| Compound | Space group | Theory | Density [g/cm³] | Mean distance to the nearest neighbour [Å] | Lattice constant a [Å] | Lattice constant b [Å] | Lattice constant c [Å] | Mean distance from Al to its 8 nearest neighbours [Å] |
|---|---|---|---|---|---|---|---|---|
| InAlRhIrFe2Hf2 | No. 24 | r2SCAN | 12.42 | 2.665 | 6.238 | 6.239 | 12.45 | 2.653 |